First-principles data

r2SCAN run on Ba4GeSiO4 in Pmn2_1 finished: average volume per atom = 23 A^3/atom
r2SCAN+U run on BaMoO3 in Fm-3m finished: net magnetization = 0.2 μB per atom
r2SCAN run on MgMn2GeN in P4/mmm finished: formation enthalpy = -0.4 eV/atom
HSE06 run on ZnBe3Se4 in I-42m finished: average volume per atom = 18 A^3/atom
r2SCAN+rVV10 run on CsCl-type CsI in Pm-3m finished: density = 4.62 g/cm^3, decomposition energy (negative if stable) = -305 meV atom⁻¹, cohesive energy = 2.92 eV/atom [experimental value: density = 4.52 g/cm³ (single crystal, 293 K), cohesive energy = 124.7 kcal/mol]
r2SCAN run on ThMgAl in Imma finished: calculated bandgap = 0.0 eV
HSE06 run on Be5Se3S2 in Cmc2_1 finished: calculated bandgap = 4.1 eV
r2SCAN+U run on Lu2Mn13O16 in C2/m finished: average volume per atom = 12 A^3/atom
r2SCAN run on LaY2O3Br3 in Pmmn finished: net magnetization = 0.0 μB per atom
r2SCAN+U run on CrSbO3 in R-3 finished: net magnetization = 0.0 μB per atom
r2SCAN+rVV10 run on Ba2FeP2 in Ibam (remark: the magnetic order is undecided) finished: largest atom-resolved magnetic moment = 3.10 μ_B, net magnetization = 0.00 T, absolute value of the spin polarization at EF = 0.0 %, E(lowest non-FM order) − E(FM) = -3 meV per magnetic atom
r2SCAN+rVV10 run on Cs2VS3 in Cmcm (remark: the magnetic order is undecided) finished: largest atom-resolved magnetic moment = 1.00 μ_B, net magnetization = 0.07 T, E(lowest non-FM order) − E(FM) = 0.0 meV per magnetic atom
r2SCAN run on PbZrF6 in Cmme finished: density = 6.07 g/cm^3, decomposition energy (negative if stable) = -10 meV atom⁻¹, cohesive energy = 5.25 eV/atom [experimental value: density = 5.9 g/cm³]
r2SCAN run on Ruddlesden-Popper K3Cu2F7 finished: density = 3.68 g/cm^3, decomposition energy (negative if stable) = 20 meV atom⁻¹, cohesive energy = 3.84 eV/atom, N(EF) = 0.16 per eV per atom
HSE06 run on Ra5O(O2)F6 in Cm finished: calculated bandgap = 4.3 eV
r2SCAN run on Sc2TcO5 in C2/m finished: largest atom-resolved magnetic moment = 1.69 μ_B, net magnetization = 0.37 T
r2SCAN+D4 run on Hg2BrCl in I4mm finished: density = 7.35 g/cm^3, decomposition energy (negative if stable) = 3 meV atom⁻¹
r2SCAN run on NaNi3CoO5 in P2/m finished: density = 6.10 g/cm^3, decomposition energy (negative if stable) = 56 meV atom⁻¹, cohesive energy = 4.68 eV/atom
r2SCAN run on Sc2TcPt in Fm-3m finished: average volume per atom = 17 A^3/atom
PBE run on K2Mn2FeS4 in Ccc2 finished: net magnetization = 0.4 μB per atom
HSE06 run on LiAgF2 in R-3m finished: net magnetization = 0.0 μB per atom
r2SCAN run on SrAl2 in I41/amd finished: net magnetization = 0.0 μB per atom
r2SCAN+rVV10 run on TlBiO2Br in P4/mmm finished: net magnetization = 0.0 μB per atom
r2SCAN run on Ti5BiSb4 in P-3m1 finished: net magnetization = 0.0 μB per atom